First-principles data

Within DFT-PBE, cubic NaTaO$_3$ (uniaxial [001] strain of +1.5%) is found to have a lowest zone-center optical phonon frequency (negative if imaginary) of -137.0 cm⁻¹. Pd$_6$GeSi$_2$ (No. 174) was studied in MACE-MPA-0 (machine-learned potential), where its lowest zone-center optical phonon frequency (negative if imaginary) equals 55.75 cm⁻¹. Within GFN1-xTB (tight binding), Al$_5$NP$_4$ (No. 44) is found to have a lowest zone-center optical phonon frequency (negative if imaginary) of 93.49 cm⁻¹. cubic WO$_3$ (under biaxial strain of +1.5% in the (110) plane) was studied in SevenNet-0 (machine-learned potential), where its lowest zone-center optical phonon frequency (negative if imaginary) equals -199.8 cm⁻¹. TaZr$_3$Si$_2$Ge$_2$ (No. 6) was studied in PET-MAD-S 1.6 (machine-learned potential), where its lowest zone-center optical phonon frequency (negative if imaginary) equals 98.09 cm⁻¹. Within PET-OMat-S (machine-learned potential), FeCo$_2$NiB$_2$ (No. 8) is found to have a lowest zone-center optical phonon frequency (negative if imaginary) of 125.1 cm⁻¹. Sn7Si3 (Imm2) was studied in PET-OMAD-S (machine-learned potential), where its lowest zone-center optical phonon frequency (negative if imaginary) equals 23.01 cm⁻¹. Within PET-OMat-S (machine-learned potential), BaEuSn$_2$O$_6$ (No. 123) is found to have a lowest zone-center optical phonon frequency (negative if imaginary) of -109.3 cm⁻¹. Within rigid-ion Morse (force field), cubic BaZrO3 (Pm-3m) (+2.4% biaxial strain in the (110) plane) is found to have a lowest zone-center optical phonon frequency (negative if imaginary) of 116.8 cm⁻¹. ordered Ga$_{0.625}$Sc$_{0.375}$N (No. 156) was studied in PET-OMat-S (machine-learned potential), where its lowest zone-center optical phonon frequency (negative if imaginary) equals 45.82 cm⁻¹. TiV$_3$O$_8$ (No. 12) was studied in SevenNet-l3i5 (machine-learned potential), where its lowest zone-center optical phonon frequency (negative if imaginary) equals -62.25 cm⁻¹. Within MACE-MPA-0 (machine-learned potential), Ba2CaSn3O9 (Cmmm) is found to have a lowest zone-center optical phonon frequency (negative if imaginary) of -125.9 cm⁻¹. MnFe$_4$Co$_3$ (No. 6) was studied in PET-OMat-S (machine-learned potential), where its lowest zone-center optical phonon frequency (negative if imaginary) equals 159.3 cm⁻¹. Within DFT (LDA), GaSBr (No. 59) is found to have a lowest zone-center optical phonon frequency (negative if imaginary) of 24.11 cm⁻¹. Al3AsSb2 (P3m1) was studied in PET-OMAD-S (machine-learned potential), where its lowest zone-center optical phonon frequency (negative if imaginary) equals 44.33 cm⁻¹. MgCdSe2 (R3m) (+0.5% biaxial strain in the (10-10) plane) was studied in DFT-PBE, where its lowest zone-center optical phonon frequency (negative if imaginary) equals 44.80 cm⁻¹.